Simulation summary

t-Hf0.5Zr0.5O2 (101) slab in vacuum (P42/nmc, 6 cation layers), 3.6 × 3.6 × 5.2 Å indexing cell, Hf,Zr alternating planes, bare, 2 In_Hf with 1 V_O per 45 Å² cell, dopants in the sub-surface cation layer by PBEsol on r²SCAN+rVV10 geometries (remark: the same calculation in r2SCAN+rVV10 missed its lab check; the doped film is only metastable; the doped film is only metastable with the dopants in the middle; includes a rearrangement of a face with the dopants in the middle) → segregation energy of indium relative to the middle of the film, negative if favourable -0.417 eV per In